First-principles data

Mo1 O6 Sr2 Ti1 (P4/mmm, #123) was studied in r²SCAN, where its computed bandgap equals 0.00 eV. Within HSEsol, Al4 Ni3 Ti1(100) (I4/mmm, #139) (thickness t = 7.7 Å) is found to have a computed bandgap of 0.00 eV.